Calculated properties

Within HISS, the Rh2ZnB (1 1 0) surface (No. 63) (film thickness 13.9 Å) is found to have an electron work function of 4.07 eV.
YAu4Sn (P4/mmm) was studied in r²SCAN+SOC (remark: doubtful: it includes the strain energy of another functional's geometry), where its formation energy from the elements equals -0.46 eV/atom.